{"compound": "SrIrIn2", "system": "(001) film, about 8 Å thick, with Cd for the outermost In", "method": "GGA-PBEsol", "workfunction [eV]": 3.68}
{"compound": "Mg4In2N", "space_group": "#141", "system": "(110) surface plane, thickness t = 6.2 Å", "method": "HSE06", "workfunction [eV]": 3.77}
{"compound": "NiBi2O6", "space_group": "#136", "system": "(001) surface plane, thickness t = 19.5 Å", "method": "SOGGA", "workfunction [eV]": 5.17}
{"compound": "Sc3Ru2Cu", "space_group": "P4/mmm", "system": "(110) surface, 9.1 Å film", "method": "vdW-DF-C09", "workfunction [eV]": 3.65}
{"compound": "Hf2NbAl", "space_group": "#63", "system": "(010) surface plane, thickness t = 14.8 Å", "method": "TM", "workfunction [eV]": 3.91}
{"compound": "Ti3NbRu4", "space_group": "#123", "system": "(110) surface plane, thickness t = 4.3 Å", "method": "r²SCAN", "workfunction [eV]": 4.35}
{"compound": "La2Ni2Zn", "space_group": "Immm", "system": "(100) surface, 8.6 Å film", "method": "HSE06", "workfunction [eV]": 2.85}
{"compound": "TiPd8", "space_group": "I4/mmm", "system": "(001) surface, 5.8 Å film", "method": "MS-PBEl", "workfunction [eV]": 4.64}
{"compound": "Pd7Cu4Ga", "space_group": "#164", "system": "(10-10) surface plane, thickness t = 7.3 Å", "method": "rev-vdW-DF2", "workfunction [eV]": 5.14}
{"compound": "Ni3Sn2Sb2", "space_group": "Cm", "system": "(010) surface, 8.1 Å film", "method": "GGA-PBEsol", "workfunction [eV]": 4.57}
{"compound": "RhPd", "system": "thin (0001)-oriented layer, ~9 Å slab cut parallel to {0001} of the hexagonal parent structure, with Au occupying the outermost Pd sites", "method": "LDA", "workfunction [eV]": 5.40}
{"compound": "CaLa2Te3", "space_group": "#164", "system": "(10-10) surface plane, thickness t = 7.8 Å", "method": "LDA", "workfunction [eV]": 3.43}